DFT results

Calculations on the CoNbO<sub>4</sub>(100) surface (space group C2/m, #12) (film 11.5 angstroms in thickness) with PET-OMAD-S (machine-learned potential) yield a surface formation energy of 1.5 J/m^2.